Computed values

Compound  Symmetry  Method  Remark  Energy of mixing from Pd3Sn and Ag3Sn in the Pm-3m structure [meV/atom]
Ag5PdSn2  #139  PBEsol  doubtful: the cell and its end members may not have kept one structure  5.614